Simulation summary

When a nearest-neighbor Ge_Ga–Li_Ga pair in gallium mononitride (charge +1, spin 1, about C1 symmetry, nucleus: Ga with 4 N at 1.93 to 1.95 Å, 1.95 Å from the atom with the most spin) is calculated with r²SCAN on HSE06 geometries (remark: the isotropic part lacks core polarization; in a test radical the isotropic part was over 25% off the all-electron value), the isotropic hyperfine parameter a(⁶⁹Ga) is -49.6 MHz and the dipolar hyperfine coupling T(⁶⁹Ga) (A∥ = A_iso + 2T) is -0.60 MHz.